First-principles data

We ran band alignment in DD-RSH-CAM (as a correction to r²SCAN) on the (201) facet of BeO7Si2Sr2 [P-421m] (against: Si) (remark: about 1.1 eV more on a face of like energy) and found that its barrier for electrons from silicon by DD-RSH-CAM is 3.92 eV.